First-principles data

We ran r2SCAN on IrYb [No. 221] and found that its optical reflectivity R at 450 nm is 46 %, its optical reflectivity R at 550 nm is 56 %, its optical reflectivity R at 633 nm is 63 % and its optical reflectivity R at 650 nm is 64 %. We ran r2SCAN on Zr2Ta3Ir [P63/mmc] and found that its optical reflectivity R at 450 nm is 52 %, its optical reflectivity R at 550 nm is 60 %, its optical reflectivity R at 633 nm is 62 % and its optical reflectivity R at 650 nm is 63 %. We ran r2SCAN+rVV10 on Bi3InAg4Sr2 [No. 115] and found that its optical reflectivity R at 450 nm is 41 %, its optical reflectivity R at 550 nm is 41 %, its optical reflectivity R at 633 nm is 43 % and its optical reflectivity R at 650 nm is 44 %. When CoMg3Y4 [No. 123] is calculated with r2SCAN, the optical reflectivity R at 450 nm is 53 %, the optical reflectivity R at 550 nm is 48 %, the optical reflectivity R at 633 nm is 50 % and the optical reflectivity R at 650 nm is 50 %. We ran r2SCAN on Pd4Sc3Y2Si6 [No. 71] and found that its optical reflectivity R at 450 nm is 47 %, its optical reflectivity R at 550 nm is 48 %, its optical reflectivity R at 633 nm is 48 % and its optical reflectivity R at 650 nm is 48 %. When Ga2PtNi [No. 12] is calculated with r2SCAN, the optical reflectivity R at 450 nm is 45 %, the optical reflectivity R at 550 nm is 50 %, the optical reflectivity R at 633 nm is 54 % and the optical reflectivity R at 650 nm is 55 %. We ran r2SCAN on Rh4FeY2B4 [No. 69] and found that its optical reflectivity R at 450 nm is 49 %, its optical reflectivity R at 550 nm is 56 %, its optical reflectivity R at 633 nm is 54 % and its optical reflectivity R at 650 nm is 54 %. We ran r2SCAN+rVV10 on PtCaSr2 [No. 63] and found that its optical reflectivity R at 450 nm is 40 %, its optical reflectivity R at 550 nm is 60 %, its optical reflectivity R at 633 nm is 61 % and its optical reflectivity R at 650 nm is 60 %. We ran r2SCAN on ScCu4Te4 [No. 121] and found that its optical reflectivity R at 450 nm is 37 %, its optical reflectivity R at 550 nm is 34 %, its optical reflectivity R at 633 nm is 28 % and its optical reflectivity R at 650 nm is 27 %. When RuNiAs [No. 216] is calculated with r2SCAN, the optical reflectivity R at 450 nm is 43 %, the optical reflectivity R at 550 nm is 51 %, the optical reflectivity R at 633 nm is 57 % and the optical reflectivity R at 650 nm is 57 %. When In3Ni2Ba2 [No. 12] is calculated with r2SCAN, the optical reflectivity R at 450 nm is 46 %, the optical reflectivity R at 550 nm is 53 %, the optical reflectivity R at 633 nm is 52 % and the optical reflectivity R at 650 nm is 51 %. When Al2Sc6C [No. 225] is calculated with r2SCAN, the optical reflectivity R at 450 nm is 46 %, the optical reflectivity R at 550 nm is 45 %, the optical reflectivity R at 633 nm is 53 % and the optical reflectivity R at 650 nm is 56 %. We ran r2SCAN on Al2PtNi [No. 123] and found that its optical reflectivity R at 450 nm is 45 %, its optical reflectivity R at 550 nm is 43 %, its optical reflectivity R at 633 nm is 41 % and its optical reflectivity R at 650 nm is 44 %. When RuCrVTa [No. 216] is calculated with r2SCAN, the optical reflectivity R at 450 nm is 63 %, the optical reflectivity R at 550 nm is 62 %, the optical reflectivity R at 633 nm is 64 % and the optical reflectivity R at 650 nm is 65 %. When ReU2Si3 [No. 194] is calculated with r2SCAN, the optical reflectivity R at 450 nm is 51 %, the optical reflectivity R at 550 nm is 54 %, the optical reflectivity R at 633 nm is 55 % and the optical reflectivity R at 650 nm is 56 %. When Al3Pd4Zr2 [No. 12] is calculated with r2SCAN, the optical reflectivity R at 450 nm is 43 %, the optical reflectivity R at 550 nm is 42 %, the optical reflectivity R at 633 nm is 48 % and the optical reflectivity R at 650 nm is 48 %. When PtPdNi [No. 63] is calculated with r2SCAN, the optical reflectivity R at 450 nm is 64 %, the optical reflectivity R at 550 nm is 67 %, the optical reflectivity R at 633 nm is 70 % and the optical reflectivity R at 650 nm is 71 %. When NiLa2CaSr [No. 123] is calculated with r2SCAN, the optical reflectivity R at 450 nm is 51 %, the optical reflectivity R at 550 nm is 58 %, the optical reflectivity R at 633 nm is 62 % and the optical reflectivity R at 650 nm is 61 %. We ran r2SCAN on Al4W2Sc [No. 139] and found that its optical reflectivity R at 450 nm is 46 %, its optical reflectivity R at 550 nm is 46 %, its optical reflectivity R at 633 nm is 53 % and its optical reflectivity R at 650 nm is 52 %. When AlCu5Pd2 [No. 55] is calculated with r2SCAN, the optical reflectivity R at 450 nm is 55 %, the optical reflectivity R at 550 nm is 62 %, the optical reflectivity R at 633 nm is 69 % and the optical reflectivity R at 650 nm is 70 %. When FeRhPt2 [P4/mmm] is calculated with r2SCAN, the optical reflectivity R at 450 nm is 67 %, the optical reflectivity R at 550 nm is 67 %, the optical reflectivity R at 633 nm is 68 % and the optical reflectivity R at 650 nm is 68 %. When RuLa2Sr [No. 164] is calculated with r2SCAN, the optical reflectivity R at 450 nm is 47 %, the optical reflectivity R at 550 nm is 51 %, the optical reflectivity R at 633 nm is 52 % and the optical reflectivity R at 650 nm is 52 %. When IrCoFe [No. 107] is calculated with r2SCAN, the optical reflectivity R at 450 nm is 49 %, the optical reflectivity R at 550 nm is 54 %, the optical reflectivity R at 633 nm is 58 % and the optical reflectivity R at 650 nm is 58 %. When Ni8Ge2As [No. 71] is calculated with r2SCAN, the optical reflectivity R at 450 nm is 46 %, the optical reflectivity R at 550 nm is 54 %, the optical reflectivity R at 633 nm is 61 % and the optical reflectivity R at 650 nm is 63 %.